formula & symmetry & system & theory & remark & result \\
\hline
Y$_{3}$Co$_{2}$Ga & P4/mmm, #123 & -1.5% isotropic strain within the (001) plane & PBEsol+DMFT & - & largest lasting moment of a d shell in the paramagnet 0.570 μB; largest instantaneous moment of a d shell 1.524 μB; mass enhancement of the quasiparticles 2.119 \\
BiGaO3 & Cm & at 9 GPa & PBEsol & - & lowest optical phonon at the zone centre (negative if imaginary) 54.94 cm⁻¹; mean electronic relative permittivity 6.081; long-wavelength refractive index (mean over directions) 2.466 \\
zinc blende ZnS & - & +1.6% (110) biaxial strain, out-of-plane dimension fixed & Stillinger-Weber (force field) & - & lowest optical phonon at the zone centre (negative if imaginary) 458.8 cm⁻¹ \\
Hf2NbSe6 & R-3 & - & rVV10 & - & volume 25 Å³ per atom \\
AuCa$_{2}$N & R3m & - & PET-MAD-S 1.6 (machine-learned potential) & without LO-TO splitting & highest zone-center phonon frequency 397 cm⁻¹ \\
In$_{4}$Al$_{2}$As$_{3}$Sb$_{3}$ & P3m1, #156 & - & r2SCAN & - & lowest optical phonon at the zone centre (negative if imaginary) 25.79 cm⁻¹; mean lattice thermal conductivity at 300 K 9.757 W/(m K); lattice thermal conductivity across the c axis at 300 K 11.48 W/(m K); mean lattice thermal conductivity at 300 K with a single isotope of each element 9.787 W/(m K) \\
RbHgAlF$_{6}$ & P312, #149 & - & PBEsol & - & lowest optical phonon at the zone centre (negative if imaginary) 45.98 cm⁻¹; mean electronic relative permittivity 2.163; long-wavelength refractive index (mean over directions) 1.471; birefringence (extraordinary less ordinary index) -0.102 \\
TaZrC$_{2}$ & Pmmn, #59 & - & MACE-MPA-0 (machine-learned potential) & - & volume 12 Å³ per atom \\
SrS3 & P-421m & - & GLLB-SC & - & mean electron effective mass 0.70 electron masses \\
MgAgZn$_{2}$ & I4/mmm, #139 & - & r2SCAN & - & density 6.813 g/cm³; mean distance to the nearest neighbour 2.822 Å; lattice constant a 4.025 Å; lattice constant c 7.912 Å; mean distance from the Ag site to its 12 nearest neighbours 2.830 Å \\
bismuth selenide bromide & P2$_{1}$/m, #11 & +2.25% shear, axes [010] and [100] & r2SCAN+D3(BJ) & - & lowest optical phonon at the zone centre (negative if imaginary) 29.31 cm⁻¹ \\
Mg$_{3}$Sc$_{2}$Os & P4/mmm, #123 & - & PBEsol & without LO-TO splitting & highest zone-center phonon frequency 303 cm⁻¹ \\